When an O vacancy near the interface of amorphous HfO2 on amorphous InGa3Zn2O8 (2.6 Å into the amorphous InGa3Zn2O8 from interface 2, total charge 0, reaction: the O vacancy + H2 → 2 H on its cations) is calculated with RPBE (remark: one path at one site in one model; the H2 is bound to the site; not checked against measurements), the relative energy of the initial state (zero: separated neutral site and H2 gas molecule) is 1.55 eV, the ETS relative to neutral site + H2(g) is 1.99 eV and the final-state energy, EFS, with the bare neutral site and H2 in the gas phase as the energy zero is 0.99 eV.